Task: estimate the r2SCAN meta-GGA result for Hf2RhIrBi2 (space group Pm).
Answer: energy separation between the two highest valence bands 0.00 eV

Q: What does r2SCAN meta-GGA give for Tm$_3$Au$_3$Sb$_4$ (space group I$\bar{4}$3d)?
A: The energy separation between the two highest valence bands is 0.00 eV.

Q: What does r2SCAN+rVV10 give for C$_{13}$H$_{11}$ClN$_2$OPt (space group P$\bar{1}$)?
A: The energy separation between the two highest valence bands is 0.05 eV.

Task: estimate the r2SCAN+rVV10 result for KHg(CN)$_2$Cl·H$_2$O (space group Pnma).
Answer: energy separation between the two highest valence bands 0.00 eV